DFT results

* elementary step cyclo[CH(O)CHCHCHCHCH]* → cyclo[CCH(O)CHCHCHCH]* + H* on the Mo(111) surface: harmonic transition-state theory on optB88-vdW//rev-vdW-DF2 (remark: the same calculation in rev-vdW-DF2 missed its lab check on barriers) log₁₀ of the forward rate constant k$_{f}$ (s⁻¹) at 200 °C 6.6, log₁₀ of the forward rate constant k$_{f}$ (s⁻¹) at 300 °C 7.8, log₁₀ of the forward rate constant k$_{f}$ (s⁻¹) at 400 °C 8.6, log10 of the backward rate constant in site⁻¹ s⁻¹ at 300 °C and unit coverages 4.9
* reaction H2* → 2 H* on Ir(111) precovered with 1.2 (MeCp) per nm², in-plane cell area 1.61 nm²: RPBE//rev-vdW-DF2 (remark: a stray imaginary mode, so a lower structure may lie near; the saddle is mainly another motion than the bond's breaking; the clean surface's cell may differ in width; the clean surface's value is doubtful) transition-state energy relative to that on the clean surface, both referenced to the gas phase 0.07 eV
* cleavage of the Ge–O bond by aqueous F⁻ in the GeCl(OH)$_{2}$-OGeH$_{3}$ cluster model of GeO$_{2}$, explicit solvation by 3 further H2O, 1 mol dm⁻³ etchant, by an associative mechanism: ωB97M-V/C-PCM//B3LYP-D4 (remark: this method missed its lab check; the change with temperature is unreliable) log₁₀(k$_{TST}$/s⁻¹) per bond (80 °C, [etchant] = 1 M) 4.1
* 5-layer stack of BN in Ab Bc Ca Ac Cb stacking, stacking written from the bottom layer up, anion sites capitalized: rev-vdW-DF2 (remark: not checked against measurements) V_2 − V_1 (mean electrostatic potential at each layer's atoms, layers numbered from the bottom) 162.9 mV, V_3 − V_2 (mean electrostatic potential at each layer's atoms, layers numbered from the bottom) 141.0 mV, V_4 − V_3 (mean electrostatic potential at each layer's atoms, layers numbered from the bottom) 5.1 mV, V_5 − V_4 (mean electrostatic potential at each layer's atoms, layers numbered from the bottom) 105.0 mV
* NH$_{2}$NH adsorbed on the Rh(111) surface with 1.9 preadsorbed acetylacetonate ligands per nm², 1.57 nm² cell, acac: acetylacetonate: rev-vdW-DF2 q$_{Bader}$(ads) -0.10 e, adsorption-induced work function change -0.32 eV, harmonic ν$_{max}$ of the adsorbate 3343 cm^-1
* amorphous HfO$_{2}$ surface with 6.7 OH groups per nm² on which MoF$_{6}$ has dissociated into adsorbed MoF$_{5}$ and F (one O atom moves from the surface to Mo as the product relaxes), H2 adsorbed, A = 1.19 nm² per cell: optB88-vdW//r2SCAN+rVV10 (remark: not checked against measurements; one patch of a glass that a learned potential made; the precursor's own reaction is doubtful) molecular adsorption energy (negative if bound) -0.09 eV
* gas-phase dissociative electron attachment e⁻ + InH2(NEtMe) → InH2 + NEtMe⁻: PBE0-D3(BJ)//ωB97X-D3(BJ) (remark: not checked against measurements) thermochemical threshold at 0 K 2.04 eV
* gas-phase dissociation CH3C≡CH → CH2C≡CH + H, parent molecule: propyne: B2GP-PLYP-D3(BJ)//ωB97X-D3(BJ) (remark: not checked against measurements) bond dissociation energy at 0 K 3.82 eV
* SiO$_{2}$ glass, reaction Si-O + H2O → Si-OH + H-O of one molecule with one Si-O bond, breaking one 1.63 Å bond, chosen for its low saddle-point energy, between an attacked Si with 4 O ligands and a leaving O linking 2 Si at an angle of 117°: PBE0-D3(BJ) on r2SCAN+rVV10 geometries (remark: the same calculation in r2SCAN+rVV10 missed its lab check on reaction energies; a learned potential made the glass; the attacked bond doesn't fully break) energy of reaction from the separated gas molecule and glass, negative when energetically favored -0.11 eV
* gas-phase EI fragmentation pathway Sc(OH)$_{2}$ + e⁻ → [Sc(OH)]⁺ + OH + 2e⁻: CCSD(T)//ωB97X-D3(BJ) (remark: not checked against measurements) thermochemical threshold at 0 K 11.70 eV
* hydrogen-passivated Si(100)-2×1 surface with a single H on every dimer atom, Si atom (in H2ISi; bonded to 2 H and I, and to Si of the surface) of the adsorbed product of the step Si-H* + SiH2I2 → Si-SiH2I* + HI, 0.85 nm⁻² coverage: r2SCAN ΔSCF on r2SCAN+rVV10 geometries (remark: its lab check passed, but had no case like this; the product may have lower forms) BE(Si 2p3/2) relative to E$_{vac}$ of the surface prior to adsorption (single-line experimental calibration) 105.37 eV, Si 2p3/2 CLS relative to the substrate component 1.52 eV, initial-state part of BE(Si 2p3/2) − BE(substrate Si 2p3/2) 0.64 eV, final-state component of the Si 2p3/2 CLS (referenced to the substrate line) 0.88 eV
* clean Ru(0001) compared with amorphous HfO$_{2}$ with an OH density of 6.7 nm⁻², initial uptake of dichlorobis(cyclopentadienyl)hafnium after the inhibitor acetylacetone (enol) (100 Pa; a layer with a one-molecule gap in each cell wherever it stays), precursor pressure of 10 Pa: transition-state theory on r2SCAN+rVV10 (no better than guessing on published processes) (remark: this method missed its lab check on sticking probabilities; first steps on ideal surfaces, not a film's selectivity; one patch of a glass that a learned potential made; the limits are for a further step that takes 1 s or no time; this approach missed its lab check on selectivity; uptake on HfO2 may be too low; uptake on Ru(0001) is rough) lower bound on the orders of magnitude by which uptake is faster on Ru(0001) than on HfO$_{2}$ at 150 °C 11.1, lower bound on the orders of magnitude by which uptake is faster on Ru(0001) than on HfO$_{2}$ at 250 °C 8.8, lower bound on the orders of magnitude by which uptake is faster on Ru(0001) than on HfO$_{2}$ at 350 °C 7.2, upper bound for the uptake rate on Ru(0001) relative to that on HfO$_{2}$, as log10, at 150 °C 17.0, upper bound for the uptake rate on Ru(0001) relative to that on HfO$_{2}$, as log10, at 250 °C 17.4, upper bound for the uptake rate on Ru(0001) relative to that on HfO$_{2}$, as log10, at 350 °C 16.8
* *CH$_{2}$C(C)NH$_{2}$ → *CH$_{2}$CC + *NH$_{2}$ on β-Mo$_{2}$N(001) (Mo/N-terminated): harmonic transition-state theory on RPBE//rev-vdW-DF2 (remark: the program warned about an electronic state) log₁₀ of the forward rate constant k$_{f}$ (s⁻¹) at 200 °C 3.7, log₁₀ of the forward rate constant k$_{f}$ (s⁻¹) at 300 °C 5.5, log₁₀ of the forward rate constant k$_{f}$ (s⁻¹) at 400 °C 6.8, log10 of the backward rate constant in site⁻¹ s⁻¹ at 300 °C and unit coverages 1.2
* OH-covered Al/Ir-terminated IrAl(110), in-plane cell area 1.02 nm²: RPBE//rev-vdW-DF2 (remark: not checked against measurements; lies above a mixture of thinner and denser layers in rev-vdW-DF2) mean formation energy per adsorbate at 5.9 per nm², against H$_{2}$O(g) and H$_{2}$(g) -0.13 eV, mean formation energy per adsorbate at 7.8 per nm², against H$_{2}$O(g) and H$_{2}$(g) -0.16 eV
* gallium(III) nitride (GaN), substitutional W on the Ga site (WGa): r2SCAN (remark: the spin is unsure) number of unpaired electrons per defect of charge +3 0.0, number of unpaired electrons per defect of charge +2 1, number of unpaired electrons per defect of charge +1 2, W site-projected magnetic moment inside the PAW augmentation sphere, defect charge +2 0.78 Bohr magnetons, W site-projected magnetic moment inside the PAW augmentation sphere, defect charge +1 1.58 Bohr magnetons
* Mn adatom on a free-standing 1H-WSe$_{2}$ monolayer with a nearest-neighbour Se divacancy in the top layer: HSE06+rVV10 on r2SCAN+rVV10 geometries (remark: not checked against measurements) energy barrier for penetration through the sheet from above, measured from the landing site 3.59 eV, energy barrier for penetration through the sheet from below, measured from the landing site 1.46 eV